ωB97X-D3(BJ) predicts that the gas-phase oxidative addition of HI to Pt(CH3)2(CO)2 to form PtH(CH3)2I(CO)2 (remark: the path may end in a higher isomer of the product) has a separation in the product of the iodine and hydrogen atoms whose bond was cleaved of 4.27 Å, an I–H Mayer bond order in the product (broken bond) of 0.15, a new Pt–I bond length in the product of 2.71 Å, a Pt-I Mayer BO (bond formed, product) of 0.62, a new Pt–H bond length in the product of 1.57 Å and a Pt-H Mayer BO (bond formed, product) of 0.78.